Computed values

formula  space group  system  method  remark  result  experimental value
monoclinic K2MnPdCl6  No. 14  -  r2SCAN+U  -  ΔEf -1.60 eV per atom  -
CsNiBr3  P63/mmc  -  PBE  -  maximum local moment m_max 1.41 Bohr magnetons; magnetization 0.00 T; magnetic energy difference ΔE = E_other − EFM (lowest-energy other order) -5 meV per magnetic atom  -
K2FeH7  Imm2  -  r²SCAN  the magnetic order is undecided  maximum local moment m_max 0.83 Bohr magnetons; magnetization 0.00 T; magnetic energy difference ΔE = E_other − EFM (lowest-energy other order) 0.0 meV per magnetic atom  -
monoclinic Bi2O2Se (bismuth oxyselenide)  No. 12  -  r2SCAN+rVV10  -  calculated E_gap 1.26 eV  -
rhombohedral Li5ON  No. 160  -  HSE06  -  calculated direct gap Eg^dir 3.78 eV; ρ_calc 1.89 g/cm^3  -
Li2PtSb  P4/nmm  -  r²SCAN  -  magnetic moment 0.00 μB/atom  -
orthorhombic RbClO4 (rubidium perchlorate)  No. 63  -  PBE  -  ρ_calc 2.42 g/cm^3; E_coh 3.09 eV per atom  RbClO4 (orthorhombic, Pnma): density = 3.014 g/cm³ (single crystal)
Cs4EuSi2Te6  P-31m  -  PBE  -  ΔEf -0.87 eV per atom  -
trigonal Tl2Cd3Te4  No. 164  element: Tl  PBEsol, harmonic  -  Tl RMS thermal displacement per Cartesian direction at 298 K from PBEsol 0.187 Å  -
monoclinic Tb2PtGe2  No. 12  -  PBE  -  cell volume per atom 21.3 Å3/atom  -
NaCaSb  P63/mmc  -  r2SCAN+rVV10  -  magnetic moment 0.00 μB/atom  -
monoclinic Sc2IrGe2  No. 12  -  r²SCAN  -  B0 120 GPa  -
triclinic Ge4P3H7  No. 1  -  r²SCAN  -  ΔEf 0.02 eV per atom  -
BaRu2Sb2  P4/nmm  -  PBE  -  magnetic moment 0.00 μB/atom  -
hexagonal (H3O)VBr3  No. 173  -  r2SCAN+U  -  ΔEf -0.97 eV per atom  -
orthorhombic Na2NiGaF7  No. 74  -  r2SCAN+U  -  ΔEf -2.82 eV per atom  -
tetragonal Ba2Mn3P2O2  No. 139  -  r²SCAN  -  cell volume per atom 18.7 Å3/atom  -
Rb2TaNbO6  P4mm  -  r²SCAN  -  cell volume per atom 16.2 Å3/atom  -
tetragonal Rb2Ni5Se5  No. 87  -  PBEsol  -  cell volume per atom 20.9 Å3/atom  -
LiCrTiO4  P-4m2  -  r2SCAN+U  -  magnetic moment 0.00 μB/atom  -
triclinic Fe2OF4  No. 2  -  r2SCAN+U  -  ΔEf -2.40 eV per atom  -
hexagonal Li7TmPt2  No. 191  -  r²SCAN  -  ΔEf -0.37 eV per atom  -
tetragonal Rb2CaSiS4  No. 121  -  r2SCAN+rVV10  -  ΔEf -1.51 eV per atom  -
double perovskite Cs2CuInBr6  -  -  HSEsol  -  magnetic moment 0.00 μB/atom  -